DFT results

Within ωB97M-V/SMD//B3LYP-D4 with no outer waters, [Pt(C3H4N2)2(H2O)2]2+ in water (square planar, singlet, ligand bound by 2 ring N, protonated at ring N ×2; ligand, in any protonation state: imidazole) is found to have an IAO-derived charge on the platinum atom of 0.86 e, a mean intrinsic atomic orbital charge per imidazole ligand of 0.36 e, a mean IAO partial charge on the H₂O ligands of 0.21 e and a most positive H atomic charge (IAO) of 0.453 e.
the aqueous [Pt(C5H7O2)(OH)3(H2O)2] complex (octahedral, singlet, ligand bound by 1 C; ligand, in any protonation state: acetylacetonate) was studied in ωB97M-V/SMD//B3LYP-D4 with no outer waters, where its IAO-derived charge on the platinum atom equals 1.56 e, its intrinsic atomic orbital charge on the acetylacetonate ligand equals -0.24 e, its average IAO charge per hydroxide ligand equals -0.56 e, its mean IAO partial charge on the H₂O ligands equals 0.18 e and its most positive H atomic charge (IAO) equals 0.449 e.